Simulation summary

At the DFT-HSE06 level, a (11-20) slab of AcScTeO6 (P312) (5.4 Å film) shows a calculated VBM–CBM gap of 4.05 eV. According to DFT (LDA), the (10-10) surface of LiRhS2 (P-3m1) (12.4 Å film) has a valence band maximum below the vacuum level of 5.59 eV. According to TM, TiWRh3Co3 (P-4m2) has an electronic density of states near the Fermi level (within about 0.4 eV) of 0.778 states/eV per atom. According to MACE-MPA-0 (machine-learned potential), a neutral Co vacancy in MgVRuCo (F-43m) (32-atom cell, from the pure elements) has a defect formation energy of 1.47 eV.